DFT results

G0W0@r²SCAN (with r²SCAN's spin-orbit coupling added) predicts that orthorhombic Zn2AlAsSe2 [Imm2] has a theoretical least direct gap by G0W0 with spin-orbit coupling of 2.70 eV and a theoretical excess of the least direct gap over the band gap by G0W0 with spin-orbit coupling of 0.00 eV.